First-principles data

## Ge [Fd3̄m], B on Ge's site at the 30° Shockley partial, Burgers vector 1/6⟨112⟩, line along ⟨110⟩, glide plane (111), core structure: glide set, with its core atoms paired along the line, one defect per 16.1 Å of line
DFT-r2SCAN results
nearest-neighbour distance of B in the bulk, charge state -1: 2.15 Å
Löwdin partial charge of B in the bulk for the -1 charge state: -0.58 e

## C [Fd3̄m], B on C's site at the 30° Shockley partial, Burgers vector 1/6⟨112⟩, line along ⟨110⟩, glide plane (111), core structure: glide set, with its core atoms paired along the line, one defect per 10.1 Å of line
DFT-r2SCAN results
nearest-neighbour distance of B in the bulk, charge state -1: 1.58 Å
Löwdin partial charge of B in the bulk for the -1 charge state: -0.03 e